Computed values

## reaction SiH₂(OH)-SiH₃ + F⁻ (Si-Si cleavage, aqueous, Si cluster model), 3 additional explicit water molecules, 1 M etchant, associative mechanism
DLPNO-CCSD(T)/CBS//B3LYP-D4 plus ωB97M-V/SMD solvation results
remark: this method missed its lab check
Gibbs free energy of association of the separated reactants into the reactant complex at 25 °C: 23.7 kJ mol⁻¹
Gibbs free energy change at 25 °C from the separated reactants to transition state 1 (Si-F bond-forming step): 54.6 kJ mol⁻¹
Gibbs energy change from the separated reactants to the first intermediate (adduct) at 25 °C: 37.2 kJ mol⁻¹
ΔG(TS2, Si–Si cleavage) vs. separated reactants at 25 °C: 58.2 kJ mol⁻¹
free energy of intermediate 2, with the bond cleaved and a new group on the centre, relative to the isolated reactants at 25 °C: 47.0 kJ mol⁻¹
G(product complex) − G(separated reactants) at 25 °C: -67.8 kJ mol⁻¹

## Si-H cleavage by HF₂⁻(aq) in Si(SiH₃)(OH)₂-H (cluster model for Si), 3 additional explicit water molecules, 1 M etchant, associative mechanism
DLPNO-CCSD(T)/CBS//B3LYP-D4 plus ωB97M-V/SMD solvation results
remark: this method missed its lab check
Gibbs free energy of association of the separated reactants into the reactant complex at 25 °C: 11.1 kJ mol⁻¹
Gibbs free energy change at 25 °C from the separated reactants to transition state 1 (Si-F bond-forming step): 55.5 kJ mol⁻¹
Gibbs free energy of the intermediate (adduct) relative to the separated reactants at 25 °C: 28.0 kJ mol⁻¹
G(TS2) − G(separated reactants) for the Si–H bond-breaking and H-transfer step at 25 °C: 53.3 kJ mol⁻¹
G(product complex) − G(separated reactants) at 25 °C: -86.4 kJ mol⁻¹

## splitting of the germanium–hydrogen bond of GeH₂(SiH₃)–H (a cluster mimicking SiGe) by the HF₂⁻ anion in water, microsolvated by 3 additional H2O, c(etchant) = 1 mol/L, direct path without an adduct
DLPNO-CCSD(T)/CBS//B3LYP-D4 plus ωB97M-V/SMD solvation results
remark: this method missed its lab check
Gibbs free energy of association of the separated reactants into the reactant complex at 25 °C: 30.4 kJ mol⁻¹
free energy barrier measured from the isolated reactants at 25 °C for forming Ge–F and breaking Ge–H with H transfer: 147.4 kJ mol⁻¹
G(product complex) − G(separated reactants) at 25 °C: 31.3 kJ mol⁻¹

## the aqueous cleavage of the Ge-Ge bond of Ge(SiH3)2(OH)-GeH3 (a cluster model of SiGe) by HF2⁻, 3 further explicit waters, etchant at 1 mol/L, direct path with no adduct
r2SCAN-D4/SMD//B3LYP-D4 results
remark: this method missed its lab check
Gibbs free energy of association of the separated reactants into the reactant complex at 25 °C: 19.3 kJ mol⁻¹
ΔG‡ of the first step (concerted Ge–F formation and Ge–Ge cleavage) measured from the separated reactants at 25 °C: 123.8 kJ mol⁻¹
Gibbs energy of the first intermediate relative to the separated reactants (with the bond broken and a new group on the center, 25 °C): 110.9 kJ/mol
TS2 free energy at 25 °C referenced to infinitely separated reactants (Ge-F bond forming, 2 H transfers): 126.7 kJ mol⁻¹
free energy of intermediate 2, with the bond cleaved and a new group on the centre, relative to the isolated reactants at 25 °C: 116.0 kJ mol⁻¹
G(product complex) − G(separated reactants) at 25 °C: 14.9 kJ mol⁻¹

## Si–C bond-breaking reaction of Si(CH₂SiH₃)₂F-CH₂SiH₃ (a cluster modeling SiC or SiCO) with F⁻ in water, 3 additional explicit water molecules, 1 M etchant, associative mechanism
PBE0-D3(BJ)/SMD//B3LYP-D4 results
remark: this method missed its lab check
Gibbs free energy of association of the separated reactants into the reactant complex at 25 °C: 33.3 kJ mol⁻¹
Gibbs free energy change at 25 °C from the separated reactants to transition state 1 (Si-F bond-forming step): 46.1 kJ mol⁻¹
Gibbs free energy of the intermediate (adduct) relative to the separated reactants at 25 °C: 45.1 kJ mol⁻¹
TS2 free energy relative to the reactants at infinite separation (Si-C breaking, transfer of 2 H, T = 25 °C): 162.3 kJ mol⁻¹
G(product complex) − G(separated reactants) at 25 °C: -36.0 kJ mol⁻¹

## aqueous-phase reaction in which ClO⁻ oxidizes the Ge-Ge bond of the germanium model cluster Ge(GeH₃)(OH)₂-GeH₃, 1 M etchant, +3 explicit H2O, multi-step oxidation
LC-ωPBE-D3(BJ)/SMD//B3LYP-D4 results
remark: this method missed its lab check
Gibbs free energy of association of the separated reactants into the reactant complex at 25 °C: 24.7 kJ mol⁻¹
Gibbs free energy change at 25 °C from the separated reactants to transition state 1 (Ge-O bond-forming step): 44.9 kJ mol⁻¹
Gibbs free energy of the intermediate (adduct) relative to the separated reactants at 25 °C: 46.1 kJ mol⁻¹
Gibbs energy of the second transition state relative to the separated reactants (Ge-O forms, Ge-Ge breaks and O-Cl breaks, 25 °C): 113.5 kJ/mol
G(product complex) − G(separated reactants) at 25 °C: -340.9 kJ mol⁻¹

## aqueous reaction of the OH⁻ ion with Ti(OH)₃-NHTi(OH)₃ (a model cluster for the oxidised surface of titanium nitride) that breaks the Ti–N bond, 1 M etchant, +3 explicit H2O, hydrolytic cleavage
ωB97M-V/SMD//B3LYP-D4 results
remark: this method missed its lab check; includes the metal's uptake of water; the metal may hold too few waters; forms with a further bridge, which can be much lower, were left out
Gibbs free energy of association of the separated reactants into the reactant complex at 25 °C: -63.4 kJ mol⁻¹
Gibbs energy of the transition state relative to the separated reactants (Ti-N breaks and H transfer, 25 °C): -48.7 kJ/mol
G(product complex) − G(separated reactants) at 25 °C: -104.5 kJ mol⁻¹

## HF-induced Si–O bond scission in Si(OSiH₃)₂(CH₃)–OSiH₃ (low-k OSG cluster model) in water, 3 additional explicit water molecules, 1 M etchant, associative mechanism
PBE0-D3(BJ)/SMD//B3LYP-D4 results
remark: this method missed its lab check
Gibbs free energy of association of the separated reactants into the reactant complex at 25 °C: 31.1 kJ mol⁻¹
ΔG_TS1 vs. isolated reactants (Si–F bond making plus 2 H transfers, T = 25 °C): 74.7 kJ mol⁻¹
Gibbs free energy of the intermediate (adduct) relative to the separated reactants at 25 °C: 73.1 kJ mol⁻¹
G(product complex) − G(separated reactants) at 25 °C: 25.0 kJ mol⁻¹

## aqueous cleavage of the Si-Si bond of SiH3-SiH3 (a cluster model of silicon) by HF with H3O⁺, adduct-free direct pathway, 1 M etchant as a preformed complex, 3 added explicit waters
DLPNO-CCSD(T)/CBS//B3LYP-D4 plus ωB97M-V/SMD solvation results
remark: this method missed its lab check
Gibbs free energy of association of the separated reactants into the reactant complex at 25 °C: 32.4 kJ mol⁻¹
free-energy barrier from the separated reactants for Si–F bond formation and Si–Si bond cleavage with 3 hydrogen transfers at 25 °C: 145.3 kJ mol⁻¹
G(product complex) − G(separated reactants) at 25 °C: -54.7 kJ mol⁻¹

## aqueous cleavage of the Ge-O bond of GeH3-OH by H2O2 (keeping its O-O bond), 3 additional explicit water molecules, 1 M etchant, associative mechanism
ωB97M-V/SMD//B3LYP-D4 results
remark: this method missed its lab check
Gibbs free energy of association of the separated reactants into the reactant complex at 25 °C: 21.7 kJ mol⁻¹
ΔG_TS1 vs. isolated reactants (Ge–O bond making plus 4 H transfers, T = 25 °C): 91.0 kJ mol⁻¹
Gibbs free energy of the intermediate (adduct) relative to the separated reactants at 25 °C: 29.0 kJ mol⁻¹
G(product complex) − G(separated reactants) at 25 °C: 23.8 kJ mol⁻¹

## aqueous cleavage of the Si-H bond of Si(BH3⁻)(SiH3)(OH)-H (a cluster model of silicon with boron) by water, 3 additional explicit water molecules, pure water, direct pathway without an adduct
PBE0-D3(BJ)/SMD//B3LYP-D4 results
remark: this method missed its lab check
Gibbs free energy of association of the separated reactants into the reactant complex at 25 °C: 13.8 kJ mol⁻¹
G(TS) − ΣG(isolated reactants) at 25 °C for Si–O formation and Si–H scission with transfer of 3 H: 135.4 kJ mol⁻¹
G(product complex) − G(separated reactants) at 25 °C: -54.7 kJ mol⁻¹

## aqueous cleavage of the Zn-O bond of Zn(OH)(H2O)2-OSn(OH)3 (a cluster model of an oxide of In, Ga, Zn or Sn, such as IGZO or ITO) by HF with H3O⁺, 3 additional explicit water molecules, 1 M preassociated etchant, incoming ligand binds to the metal first
r2SCAN-D4/SMD//B3LYP-D4 results
remark: this method missed its lab check; includes the metal's uptake of water; the metal may hold too few waters; forms with a further bridge, which can be much lower, were left out
Gibbs free energy of association of the separated reactants into the reactant complex at 25 °C: -118.3 kJ mol⁻¹
Gibbs free energy change at 25 °C from the separated reactants to transition state 1 (Zn-F bond-forming step): -112.4 kJ mol⁻¹
free-energy difference at 25 °C (first intermediate, with the bond intact and a non-water entering group attached to the metal, minus separated reactants): -132.7 kJ mol⁻¹
ΔG of TS2 vs. separated reactants (H transfer, 25 °C): -112.6 kJ mol⁻¹
free energy of intermediate 2, with the bond unbroken and a new non-aqua ligand on the metal centre, relative to the isolated reactants at 25 °C: -122.6 kJ mol⁻¹
G(product complex) − G(separated reactants) at 25 °C: -108.9 kJ mol⁻¹

## the aqueous oxidation of the Ge-Ge bond of Ge(GeH3)(SiH3)(OH)-GeH3 (a cluster model of SiGe) by HO2⁻, 3 further explicit waters, etchant at 1 mol/L, one-step oxidation
ωB97M-V/C-PCM//B3LYP-D4 results
remark: this method missed its lab check
Gibbs free energy of association of the separated reactants into the reactant complex at 25 °C: 22.1 kJ mol⁻¹
Gibbs energy of the transition state relative to the separated reactants (2 Ge-O bonds form, Ge-Ge breaks, O-O breaks and H transfer, 25 °C): 70.0 kJ/mol
G(product complex) − G(separated reactants) at 25 °C: -345.6 kJ mol⁻¹

## the aqueous oxidation of the Si-H bond of SiH(SiH3)2-H (a cluster model of silicon) by H2SO5, 3 further explicit waters, etchant at 1 mol/L, its parts already together, one-step oxidation
PBE0-D3(BJ)/SMD//B3LYP-D4 results
remark: this method missed its lab check
Gibbs free energy of association of the separated reactants into the reactant complex at 25 °C: 33.0 kJ mol⁻¹
Gibbs energy of the transition state relative to the separated reactants (Si-O forms, H-O forms, Si-H breaks, O-O breaks and H transfer, 25 °C): 113.6 kJ/mol
G(product complex) − G(separated reactants) at 25 °C: -394.5 kJ mol⁻¹

## reaction in water of the OH⁻ anion with the silicon nitride model compound Si(NH₂)₂(OH)-NH₂ to break the Si–N bond, 3 additional explicit water molecules, 1 M etchant, associative mechanism
PBE0-D3(BJ)/SMD//B3LYP-D4 results
remark: this method missed its lab check
Gibbs free energy of association of the separated reactants into the reactant complex at 25 °C: 2.5 kJ mol⁻¹
ΔG at 25 °C from the separated reactants to the first transition state (Si–O bond formation with hydrogen transfer): 66.7 kJ mol⁻¹
Gibbs energy change from the separated reactants to the first intermediate (adduct) at 25 °C: 32.8 kJ mol⁻¹
ΔG of TS2 vs. separated reactants (H transfer, 25 °C): 38.4 kJ mol⁻¹
Gibbs free energy of the second intermediate (adduct) relative to the separated reactants at 25 °C: 18.2 kJ mol⁻¹
ΔG‡ for Si-N bond cleavage via TS3 measured from the separated reactants at 25 °C: 20.7 kJ mol⁻¹

## the aqueous cleavage of the Si-N bond of Si(NH2)2-NH in the ring Si(NH2)2NH(SiH2NH) (a cluster model of silicon nitride) by H3PO4, 3 further explicit waters, etchant at 1 mol/L, associative path
ωB97M-V/C-PCM//B3LYP-D4 results
remark: this method missed its lab check
Gibbs free energy of association of the separated reactants into the reactant complex at 25 °C: 4.7 kJ mol⁻¹
Gibbs free energy change at 25 °C from the separated reactants to transition state 1 (Si-O bond-forming step): 16.4 kJ mol⁻¹
Gibbs energy change from the separated reactants to the first intermediate (adduct) at 25 °C: -34.4 kJ mol⁻¹
Gibbs free energy of the second intermediate (adduct) relative to the separated reactants at 25 °C: -83.2 kJ mol⁻¹
ΔG‡ for Si-N bond cleavage via TS3 measured from the separated reactants at 25 °C: -82.6 kJ mol⁻¹
G(product complex) − G(separated reactants) at 25 °C: -154.1 kJ mol⁻¹

## breaking of the Si–O linkage by the HF₂⁻ ion in water for phosphosilicate glass modeled as the Si(OH)₃-OPO(OH)₂ cluster, 3 additional explicit water molecules, 1 M etchant, associative mechanism
ωB97M-V/C-PCM//B3LYP-D4 results
remark: this method missed its lab check
Gibbs free energy of association of the separated reactants into the reactant complex at 25 °C: -19.8 kJ mol⁻¹
ΔG_TS1 vs. isolated reactants (Si–F bond making plus 2 H transfers, T = 25 °C): -0.4 kJ mol⁻¹
Gibbs free energy of the intermediate (adduct) relative to the separated reactants at 25 °C: -39.3 kJ mol⁻¹
Gibbs energy at 25 °C of the second transition state, where the silicon–oxygen bond breaks, referenced to infinitely separated reactants: -2.2 kJ mol⁻¹
G(product complex) − G(separated reactants) at 25 °C: -29.8 kJ mol⁻¹

## water-induced Si–O bond rupture in the HSQ model compound SiH₂(OH)–OSiH₃ in aqueous media, associative route in pure H₂O, 3 explicit waters in addition to the reactants
r2SCAN-D4/SMD//B3LYP-D4 results
remark: this method missed its lab check
Gibbs free energy of association of the separated reactants into the reactant complex at 25 °C: 13.0 kJ mol⁻¹
Gibbs free energy of the intermediate (adduct) relative to the separated reactants at 25 °C: 70.2 kJ mol⁻¹
G(product complex) − G(separated reactants) at 25 °C: 17.9 kJ mol⁻¹

## reaction Si(CH₃)₃-OSi(OH)₃ + H₂PO₄⁻ (aqueous Si–O cleavage, cluster model for silylated oxides or low-k films), microsolvated by 3 additional H2O, c(etchant) = 1 mol/L, direct path without an adduct
ωB97M-V/C-PCM//B3LYP-D4 results
remark: this method missed its lab check
Gibbs free energy of association of the separated reactants into the reactant complex at 25 °C: 2.9 kJ mol⁻¹
Gibbs energy of the transition state relative to the separated reactants (Si-O forms and Si-O breaks, 25 °C): 118.2 kJ/mol
G(product complex) − G(separated reactants) at 25 °C: 13.5 kJ mol⁻¹

## Ti-O bond-breaking step in wet etching of TiO₂ (modeled by the Ti(OH)₂F-OTi(OH)₃ cluster) by liquid water, hydrolysis in pure water, 3 additional explicit water molecules
PBE0-D3(BJ)/SMD//B3LYP-D4 results
remark: this method missed its lab check; includes the metal's uptake of water; the metal may hold too few waters; forms with a further bridge, which can be much lower, were left out
Gibbs free energy of association of the separated reactants into the reactant complex at 25 °C: -5.0 kJ mol⁻¹
Gibbs energy of the activated complex for titanium–oxygen bond rupture minus that of the isolated reactants at 25 °C: 35.9 kJ mol⁻¹
G(product complex) − G(separated reactants) at 25 °C: 22.5 kJ mol⁻¹

## aqueous cleavage of the Si-N bond of Si(NH2)3-NH2 (a cluster model of silicon nitride) by acetic acid, 3 additional explicit water molecules, 1 M etchant, associative mechanism
ωB97M-V/SMD//B3LYP-D4 results
remark: this method missed its lab check
Gibbs free energy of association of the separated reactants into the reactant complex at 25 °C: 5.6 kJ mol⁻¹
Gibbs free energy change at 25 °C from the separated reactants to transition state 1 (Si-O bond-forming step): 22.7 kJ mol⁻¹
Gibbs free energy of the intermediate (adduct) relative to the separated reactants at 25 °C: -11.8 kJ mol⁻¹
Gibbs energy at 25 °C of the second transition state, where the silicon–nitrogen bond breaks, referenced to infinitely separated reactants: 4.8 kJ mol⁻¹
G(product complex) − G(separated reactants) at 25 °C: -60.9 kJ mol⁻¹

## H₃O⁺-assisted Ga–As bond oxidation by H₂O₂ in aqueous solution for the Ga(OH)₂(H₂O)-AsH₂ cluster model of GaAs, microsolvated by 3 additional waters, 1 M etchant with its components preassociated, oxidation via a stepwise route
r2SCAN-D4/SMD//B3LYP-D4 results
remark: this method missed its lab check; includes the metal's uptake of water; the metal may hold too few waters
Gibbs free energy of association of the separated reactants into the reactant complex at 25 °C: -41.7 kJ mol⁻¹
Gibbs energy of the first transition state relative to the separated reactants (As-O forms, O-O breaks and H transfer, 25 °C): 20.9 kJ/mol
Gibbs energy of the first intermediate relative to the separated reactants (with the bond whole and no new group other than water on the metal after the oxidant has split, 25 °C): -287.2 kJ/mol
Gibbs energy of the second intermediate relative to the separated reactants (with the bond whole and no new group other than water on the metal after the oxidant has split, 25 °C): -318.7 kJ/mol
ΔG‡ for Ga-As bond cleavage via TS3 measured from the separated reactants at 25 °C: -289.8 kJ mol⁻¹
G(product complex) − G(separated reactants) at 25 °C: -346.8 kJ mol⁻¹

## Y-O bond-breaking step in wet etching of Y₂O₃ (modeled by the Y(OH)F(H₂O)-OY(OH)₂(H₂O) cluster) by liquid water, hydrolysis in pure water, 3 additional explicit water molecules
PBE0-D3(BJ)/SMD//B3LYP-D4 results
remark: this method missed its lab check; includes the metal's uptake of water; the metal may hold too few waters; forms with a further bridge, which can be much lower, were left out
Gibbs free energy of association of the separated reactants into the reactant complex at 25 °C: -61.7 kJ mol⁻¹
Gibbs energy of the activated complex for yttrium–oxygen bond rupture minus that of the isolated reactants at 25 °C: -25.6 kJ mol⁻¹
G(product complex) − G(separated reactants) at 25 °C: -43.7 kJ mol⁻¹

## HCl-induced Si–Si bond scission in the silicon model cluster Si(SiH₃)₂(OH)–SiH₃ in the aqueous phase, adduct-free direct pathway, 1 M etchant as a preformed complex, 3 added explicit waters
r2SCAN-D4/SMD//B3LYP-D4 results
remark: this method missed its lab check
Gibbs free energy of association of the separated reactants into the reactant complex at 25 °C: 13.7 kJ mol⁻¹
free-energy barrier from the separated reactants for Si–Cl bond formation and Si–Si bond cleavage with 2 hydrogen transfers at 25 °C: 128.2 kJ mol⁻¹
G(product complex) − G(separated reactants) at 25 °C: -39.1 kJ mol⁻¹